According to r²SCAN, a V_Sb⁰ center (site 2 of 2) in In₄PSb₃ in Pmm2, orthorhombic (32-atom cell, from the pure elements) (remark: doubtful) has a formation energy of 2.54 eV. According to HSE, InAl₃N₄ in P3m1, trigonal has a calculated widest gap near the Fermi level of 2.618 eV and a calculated gap between filled and empty levels of 2.618 eV. According to r²SCAN, Ni₃Sn₃Bi in Cm, monoclinic has a volume of 18.5 Å³/atom. At the r²SCAN level, the (11-20) surface of PtPdNi₂Si₂ in P3m1, trigonal (5.8 Å film) shows a density of states within about 0.2 eV of the Fermi level of 0.494 states/eV per atom. According to GGA-PBEsol, the (010) surface of HfTi₃N₂ in Amm2, orthorhombic (10.4 Å film) has a density of states within about 0.2 eV of the Fermi level of 0.745 states/eV per atom. At the HSE level, the (0001) surface of hexagonal-diamond Ge in P6₃/mmc, hexagonal (10.1 Å film, hydrogen-capped) shows an electron affinity of 3.96 eV. According to SevenNet-l3i5 (machine-learned potential), CoNiPtSi6 in Imm2 has a volume of 14.0 Å³/atom. At the GGA-PBEsol level, La₄Au₂CuAgAl₁₂ in I4mm, tetragonal shows a density of 5.945 g/cm³, a mean distance to the nearest neighbour of 2.629 Å, a lattice constant a of 6.124 Å, a lattice constant c of 21.52 Å, a mean distance from Ag to its 5 nearest neighbours of 2.560 Å and a mean distance from Cu to its 5 nearest neighbours of 2.435 Å.